1. F at an interstitial site of the Σ5(310)[001] STGB in Al3Sc (L12 structure), areal solute density 0.95 atoms/nm²: DFT (PBEsol) (remark: not checked against measurements) E_seg (best site, relative to the matching site in bulk Al3Sc, negative if bound) -1.29 eV